We ran r2SCAN+U on Co₂O₃ in R3̄ and found that its electron mass (in the ab plane) is 2.1 m_e and its electron mass (along c) is 1.4 m_e.
We ran DFT-r2SCAN on scheelite-type WPbO₄ in I4₁/a and found that its electron mass (in the ab plane) is 0.78 m_e and its electron mass (along c) is 17 m_e.
When K3Na2InBr6 in C2/m is calculated with r2SCAN+rVV10, the electron mass (along b) is 0.51 m_e, the electron mass (at 26° from the normal to the ab plane) is 1.0 m_e and the electron mass (at 4° from [10−1]) is 2.8 m_e.
When AmCrO₆ in C2 is calculated with r2SCAN+rVV10, the electron mass (at 6° from [10−1]) is 2.2 m_e and the electron mass (at 5° from [101]) is 5.2 m_e.
When VAgLi₂Se₄ in I4̄ is calculated with DFT-r2SCAN, the electron mass (in the ab plane) is 1.1 m_e and the electron mass (along c) is 1.3 m_e.
We ran r2SCAN+rVV10 on PdCu₅Cl₁₂ in P1̄ and found that its electron mass (at 3° from [110]) is 6.5 m_e.
When SrGeIrO6 in P-31c is calculated with DFT-r2SCAN, the electron mass (in the ab plane) is 1.6 m_e and the electron mass (along c) is 8.1 m_e.
We ran r2SCAN+rVV10 on Cu₂Ba₃Cs₂Sb₂S₁₀ in C2/m and found that its electron mass (along b) is 0.91 m_e, its electron mass (at 18° from [101]) is 1.9 m_e and its electron mass (at 15° from [10−1]) is 5.8 m_e.